First-principles data

formula, symmetry, case, functional, result
Ba2TiBiSe6, R-3, -, PET-OMat-S (machine-learned potential), elastic stiffness coefficient c11 66.81 GPa; elastic stiffness coefficient c12 51.13 GPa; elastic stiffness coefficient c13 32.98 GPa; elastic stiffness coefficient c33 51.05 GPa; elastic stiffness coefficient c44 1.28 GPa
AlGa, R-3m, "biaxially strained by -1.5% in the (0001) plane, cell otherwise fixed", PBEsol, calculated band-gap energy 0.00 eV